Simulation summary

InAl₅N₃As₃ [Cm, #8], As-site Sb (site 2 of 3), Sb doping level: 16.7% by r²SCAN -> lattice constant a 13.43 Å, lattice constant b 3.654 Å, lattice constant c 8.641 Å, mean distance from the doped site to its 4 nearest neighbours 2.541 Å, change in volume per atom 2.425 %
Ca₂LaTaO₆ [C2/m, #12], (010) slab, 11.7 Å thick film by HISS -> ionization potential 6.84 eV
ordered Ta₂CSe₀.₅S₁.₅ [Pm, #6] by r²SCAN (remark: doubtful: it includes the strain energy of another functional's geometry) -> formation energy -1.05 eV/atom
Sr₂CaAsPO₈ [R3m, #160] by PBEsol (remark: doubtful: the cell and its end members may not have kept one structure) -> energy of mixing from Sr2CaP2O8 and Sr2CaAs2O8 in the R-3m structure 9.523 meV/atom